First-principles data

We ran DFT (r2SCAN) on La4GaTe3 (P2/c) and found that its magnetization M is 0.00 μ_B/atom. We ran r2SCAN+rVV10 on Hg4In5Te (C2/m) and found that its magnetization M is 0.00 μ_B/atom. We ran DFT (r2SCAN) on double perovskite Sr2NdTaO6 (remark: 4f moments left out) and found that its magnetization M is 0.00 μ_B/atom. We ran DFT-PBEsol on Ba4SI3 (P2/c) and found that its magnetization M is 0.00 μ_B/atom.